Within r2SCANh, Tl₃NbTe₄ in I4̄3m is found to have a net magnetic moment μ of 0.00 μB per atom.